PtCoO2 delafossite, (11-20) slab, 8.4 Å film; PET-OMat-S (machine-learned potential); surface energy: 1.34 J/m2